Crystal & Case & Method & Remark & Result \\
\hline
electron-induced dipolar dissociation of gaseous AlH(NH$_3$) into H⁻ and Al(NH$_3$)⁺ & - & r2SCAN-D4//ωB97X-D3(BJ) & not checked against measurements & thermochemical threshold at 0 K 7.40 eV \\
tetragonal (P42/nmc) ZrO2 with Sc on 6.25% of the cation sites and compensating vacancies on 1.56% of the O sites & clamped to the polar phase's (111) plane at -1% biaxial strain, in its own lowest orientation, one quasi-random Zr30Sc2O63 cell & DFT (r2SCAN) & not checked against measurements & average high-frequency dielectric constant ε$_∞$ 5.03 \\
additional O atom in a-Ta$_{75}$Si$_{25}$ & in one cell, at the most stable site, with nearby atoms Ta 2.07, Ta 2.11, Ta 2.12, Ta 2.14, Ta 2.15 Å away, without zero-point energy & DFT (r2SCAN) & not checked against measurements; a learned potential made the glass & E$_{sol}$ (most stable site, per atom, vs. triplet O$_2$ gas) -4.00 eV \\
reaction Rh(Me-amd)(CO)2* → Rh(Me-amd)(CO)* + CO* on Al/Rh-terminated RhAl(110) & Me-amd: N,N'-dimethylacetamidinate & harmonic transition-state theory on r2SCAN+rVV10//rev-vdW-DF2 & the same calculation in rev-vdW-DF2 missed its lab check on barriers & lg(k$_{fwd}$/s⁻¹) at 200 °C 8.3; lg(k$_{fwd}$/s⁻¹) at 300 °C 9.3; lg(k$_{fwd}$/s⁻¹) at 400 °C 9.9; log10 k$_b$ (s⁻¹ per site, unit coverages) at 300 °C 2.2; log10 γ at 300 °C, γ = reaction probability per gas-surface collision 0.0 \\
bare TiN(100) & reaction [C2F3O2]* + Ru(EtCp)2 → EtCp* + [C2F3O2]Ru(EtCp)* (Ru(EtCp)2 = bis(ethylcyclopentadienyl)ruthenium) at a full inhibitor layer of CF3COOH (bound by CF3COOH → C2O2F3* + ½ H2; 5.6 per nm²), 1.78 nm² cell, gas at 10 Pa & transition-state theory on optB88-vdW//r2SCAN+rVV10 & not checked against measurements; from a constrained structure, not a true saddle; with estimated vibrations & log10 of the forward rate constant from the adsorbed state (s⁻¹) at 250 °C -61.3 \\
the gas-phase reaction IrCp(cod) + H2 → IrH(cod) + CpH & cod: 1,5-cyclooctadiene & PBE0-D3(BJ) & not checked against measurements & heat of reaction at 298 K (ΔH, negative if exothermic) 231.9 kJ/mol; reaction entropy at 298 K and 1 bar 68 J/(mol K) \\
epitaxial Pd strained to the in-plane lattice of Re(0001) & - & r2SCAN+rVV10 & - & biaxial misfit strain relative to the film's own fcc (111) plane (tensile positive) 0.0 % \\
splitting of the Si–O linkage of Si(NH$_2$)$_2$(OH)-OSiH$_3$ (a molecular model of silicon oxynitride) by the HF$_2$⁻ anion in aqueous media & 3 additional explicit waters, etchant concentration 1 mol/L, associative mechanism, alternative to the lowest-energy path located & ωB97M-V/C-PCM//B3LYP-D4 & this method missed its lab check & Gibbs free energy of activation ΔG‡ at 25 °C for the greatest climb from the reactants or any previously reached minimum 72.6 kJ/mol \\